Calculated properties

formula	functional	remark	result
single Mo adatom on monolayer h-BN under 3% of biaxial tension	r2SCAN+rVV10	this method missed its lab check on barriers; a barrier under about 0.01 eV isn't resolved	activation energy for adatom hopping along the easiest direction 0.002 eV
a single Nb adatom on monolayer WS2	DFT-PBEsol	the same calculation in r2SCAN+rVV10 missed its lab check on barriers; the adatom is metastable, as it's lower once it enters or rearranges the surface	activation energy for adatom hopping along the easiest direction 0.794 eV
single Au adatom on monolayer MoTe2	HSE06//r2SCAN+rVV10	the same calculation in r2SCAN+rVV10 missed its lab check on barriers	activation energy for adatom hopping along the easiest direction 0.140 eV
single Ni adatom on Si(100)-(2×1), with one OH and one H on each dimer, and every OH on the same side of the row	DFT-PBEsol	the same calculation in r2SCAN+rVV10 missed its lab check on barriers; it lies within the top layers, so is no ordinary adatom; the saddle lies beneath the surface	activation energy for adatom hopping along the easiest direction 0.811 eV
isolated Pd adatom on the bare AlN(10-10) surface	DFT-PBEsol	the same calculation in r2SCAN+rVV10 missed its lab check on barriers	activation energy for adatom hopping along the easiest direction 0.443 eV; surface migration energy by the hopping mechanism, second easiest direction 0.847 eV
isolated Sb adatom on the bare GaN(10-10) surface	r2SCAN+rVV10	this method missed its lab check on barriers; the search for paths was incomplete; a saddle lies slightly off the traced path; assumes that the spin changes freely along the path	activation energy for adatom hopping along the easiest direction 0.912 eV; surface migration energy by the hopping mechanism, second easiest direction 1.618 eV